With DFT (PBE), we obtain for ordered Sn0.25Ge0.75(11-20) (P3m1) (8.4 Å film, hydrogen-capped) an ionisation energy of 4.7 eV.

Calculations on Zn2CdMgS4(11-20) (P3m1) (3.9 Å film) with DFT (PBE) yield an ionisation energy of 6.4 eV.

Calculations on a 2D slab of ordered Al0.5Ga0.5Se with LAK (remark: doubtful) yield an ionisation energy of 6.1 eV.

Calculations on a 2D slab of GeBi2Te4 (R-3m) (1 layer) with rev-vdW-DF2 yield an ionisation energy of 5.4 eV.